Within B3LYP-D4/C-PCM, the second transition state in the aqueous cleavage of the Si-O bond of Si(OH)3-OB(OH)2 (a cluster model of borosilicate glass) by water (helped by NH3) (3 further explicit waters, etchant at 1 mol/L, associative path; at this point: Si-O breaks) is found to have a silicon–oxygen separation along the bond to the leaving group of 2.280 Å and an imaginary frequency (absolute value) of 169 1/cm.